DFT results

crystal & space group & system & method & result \\
\hline
NiAs-type NbS & P63/mmc & Te substituting for S, 1 in 18 & PBEsol & density of states within about 0.4 eV of the Fermi level 0.618 states/eV per atom \\
trigonal Co3 Fe2 Ga1 & P-3m1 & (10-10) surface, 3.4-Å-thick slab & r2SCAN & mean distance to the nearest neighbour 2.349 Å; distance between the film's outermost nuclei 2.440 Å; shortest distance between two atoms 2.224 Å \\
rhombohedral Cl6 K3 Y1 & R-3 & selenium on the chlorine site, 1 of 24 replaced & HSE06 & lattice constant a 7.878 Å; lattice constant c 18.90 Å; mean distance from the doped site to its nearest neighbour 2.834 Å; change in volume per atom 1.047 % \\
Al2S2ClBr & Cm & - & HSE06+D3(BJ) & calculated widest gap near the Fermi level 4.465 eV; calculated gap between filled and empty levels 4.465 eV \\
rhombohedral K1 La1 S1 Se1 & R3m & (11-20) surface, 4.3-Å-thick slab & HSE06 & electron affinity 1.8 eV \\
cubic Au1 La1 Y1 Zn1 & F-43m & neutral antisite lanthanum on the gold sublattice, 32-atom supercell, referenced to the pure elements & r2SCAN & defect formation energy 2.4 eV \\
Zr5CN4 & Immm & (010) surface, 4.6 Å film & HSE06 & calculated band gap 0.0 eV \\
ε-Fe3Ge & - & (10-11) surface, 12.0-Å-thick slab & PBEsol & work function 4.4 eV \\